[r2SCAN+rVV10] Y₈AsTe₄S₃ (R3̄m): average partial charge on yttrium by Bader partitioning = 1.67 e, average partial charge on arsenic by Bader partitioning = -2.11 e, average partial charge on tellurium by Bader partitioning = -1.44 e, average partial charge on sulfur by Bader partitioning = -1.84 e